According to DD-PBE0 on HSE06 geometries, a Ga antisite on the As site neighboring an As antisite on the Ga site ($\mathrm{Ga_{As}}$–$\mathrm{As_{Ga}}$) in GaAs (gallium arsenide) (charge +1, spin 1/2, about Cs symmetry, nucleus: As with 4 Ga at 2.45 to 2.46 Å, 8.0 Å from the atom with the most spin, mean of 2 alike) (remark: probably depends on the cell's size; sensitive to the k-mesh; rough, as it's sensitive to the k-mesh) has a quadrupole coupling eQVzz/h of ⁷⁵As of -8.51 MHz.